[r2SCAN] Al2 H1 Ni2 Pt4 (Pm): largest atom-resolved magnetic moment = 0.65 μB, Js = 0.00 T, magnitude of the spin polarisation of the Fermi-level density of states = 0.0 %, energy advantage of parallel spin alignment over the best alternative arrangement = -4.8 meV per magnetic atom
[r2SCAN+rVV10] Hf1 Se4 Ta1 (C2/m): theoretical energy gap = 0.00 eV
[VASP (PBEsol with hybrid band edges)] GaAs, doped with 10^19 cm⁻³ Be and 10^20.5 cm⁻³ Sb, grown at 1000 °C with anion share 0.58: base-10 logarithm of the hole concentration per cm³ = 19.00, log10 of the compensating charge density in cm⁻³ = 16.92, log10 dopant solubility [cm^-3] = 20.56, supersaturation Δμ = -0.144 eV
[r2SCAN] gadolinium molybdate (Gd2Mo3O12) (Pba2), neutral vacant O site (Va_{O}), at the O-rich extreme: formation energy E_f = 5.11 eV